DFT results

amorphous In-Zn mixed oxide with a molar In-to-Zn ratio of 1:2, O atom (bonded to 1 In and 3 Zn; 2.79 Å from the defect) at an O vacancy with one H 2.9 Å away (charge -1; as H on metal; the missing O was bonded to 4 Zn; the metals nearest to the vacant site are Zn at 1.5 Å, Zn at 1.6 Å, Zn at 1.8 Å, Zn at 2.3 Å and Zn at 3.2 Å); HSE06 on r²SCAN geometries (remark: such values missed their lab check; a learned potential made the glass; it may ionize in a larger cell; metals trap two of the electrons, and in HSE06 such forms are almost never as stable as charge +1); C_Q(¹⁷O) 1.66 MHz
amorphous Ga-Zn oxide (Ga:Zn = 1:5), O atom (bonded to 4 Zn at 1.94 to 2.01 Å), defect-free, quenched sample 6; LAK on r²SCAN geometries (remark: such values missed their lab check; a learned potential made the glass); C_Q(¹⁷O) -1.74 MHz
amorphous phase of InGaZnO4 (3 K/ps quench), Zn atom (bonded to 4 O; 3.70 Å from the defect) at an O vacancy holding one H (charge -1; as H on metal; the missing O was bonded to 2 Ga and 2 Zn; nearest metals Ga at 1.6 Å, Zn at 1.7 Å, Zn at 2.0 Å, Ga at 2.5 Å and Zn at 3.4 Å); r²SCAN (remark: not checked against measurements; a learned potential made the glass; it may ionize in a larger cell; metals trap two of the electrons, and in HSE06 such forms are almost never as stable as charge +1; without the cell's charged background, about 0.2 eV higher per unit of positive charge; with the core hole its sign may differ); Zn 1s BE shift (initial state only) vs. mean Zn BE of the defect-free film 0.26 eV; initial-state chemical shift of the Zn 1s XPS binding energy from the same atom's defect-free value 0.01 eV
wurtzite AlN (space group P63mc), Hf on Al's site next to interstitial H, in its lowest form at each charge; DD-r²SCAN (remark: not checked against measurements); lowest eigenvalue of the elastic dipole tensor in charge state 0 (positive for lattice expansion) 13.8 eV; median of the three elastic dipole tensor eigenvalues for the defect with charge 0 (positive when the crystal tends to expand) 13.9 eV; highest principal component of the elastic dipole tensor, P_max (charge state 0, positive for expansion of the host) 17.5 eV
HfZrO4 (space group P-1), interstitial Ti, an ordered alloy; HSE06 (remark: a lower state may be missing; less sure for a partly filled d or f shell; a charge may not be stable; the carriers may be the host's own; the host's gap may be too narrow; this method missed its lab check); (-/2-) defect level above the top of the valence band 5.32 eV; (-/2-) defect level below the bottom of the conduction band 0.13 eV
bond scission of adsorbed MoO2I that gives MoOI* and O* on molybdenum (111); rev-vdW-DF2 (remark: this method puts whole depositions too far uphill; a pose with a barely broken bond is lower); surface reaction energy ΔE, each adsorbate in its own cell 0.10 eV
uncovered (0001) face of ruthenium, C atom (in C7H9Ru; bonded to 3 H and C) of the adsorbed product of the step Ru(EtCp)2 → Ru(EtCp)* + EtCp*, coverage 0.99 per nm²; PBEsol ΔSCF on r²SCAN+rVV10 geometries (remark: not checked against measurements; the product may have lower forms); core-level C 1s binding-energy shift (relative to C bonded to 3 H and C in gaseous Ru(EtCp)2, after adding the adsorbate-free surface's work function) -0.40 eV
the aqueous cleavage of the Si-Si bond of SiF3-SiH2PH2 (a cluster model of phosphorus-doped silicon) by water, 3 further explicit waters, in pure water, associative path; PBE0-D3(BJ)/SMD//B3LYP-D4 (remark: this method missed its lab check); ΔG_RC relative to isolated reactants (T = 25 °C) 22.5 kJ/mol; free energy of TS1 (Si–O formation with H transfer) relative to the isolated reactants at 25 °C 51.8 kJ/mol; relative Gibbs energy of the intermediate adduct (25 °C, separated reactants taken as zero) 8.4 kJ/mol; free-energy change at 25 °C on going from the separated reactants to the second transition state (in which Si–Si breaks and H is transferred) 86.8 kJ/mol; Gibbs free energy of the product complex relative to the separated reactants at 25 °C -76.9 kJ/mol
diamond cubic silicon (space group Fd-3m), defect pair of a substitutional gold impurity and the iron interstitial (Au_Si–Fe_i), charge +1, spin 1, about Cs symmetry, nucleus: Si with 4 Si at 2.34 to 2.36 Å, 5.93 Å from the atom with the most spin; r²SCAN on HSE06 geometries (remark: may be spin-contaminated; the isotropic part lacks core polarization); A_iso(²⁹Si) 7.91 MHz; ²⁹Si dipolar hyperfine coupling T (A∥ = a_iso + 2T) 2.01 MHz
Al(CH3)2Cl adsorbed on Al/Ni-terminated NiAl(110) precovered with 1.2 iPr-dad per nm², 1.64 nm² cell, iPr-dad: 1,4-diisopropyl-1,4-diazabutadiene; RPBE//rev-vdW-DF2 (remark: the same calculation in rev-vdW-DF2 missed its lab check on clean surfaces); adsorption energy E_ads (negative = bound) 0.14 eV
amorphous In-Ga mixed oxide with a molar In-to-Ga ratio of 2:1, O atom (bonded to 4 In; 3.70 Å from the defect) at an O vacancy holding two H (charge +2; as one H on metal and a hydroxyl; the missing O was bonded to 2 In and 1 Ga; nearest metals Ga at 1.9 Å, In at 2.2 Å, In at 2.2 Å, In at 3.4 Å and In at 3.7 Å); HSE06 on r²SCAN geometries (remark: such values missed their lab check; a learned potential made the glass); C_Q(¹⁷O) 2.78 MHz
a-InGaZnO (In:Ga:Zn = 2:1:1), O atom (bonded to 1 Ga and 3 Zn; 3.59 Å from the defect) at interstitial H (charge -1; as a hydroxyl; nearest metals Zn at 2.6 Å, Ga at 2.7 Å, In at 2.7 Å, In at 2.7 Å and Zn at 3.1 Å); r²SCAN (remark: such values missed their lab check; a learned potential made the glass; it may ionize in a larger cell; metals trap two of the electrons, and in HSE06 such forms are almost never as stable as charge +1); C_Q(¹⁷O) -2.26 MHz; η (EFG) 0.21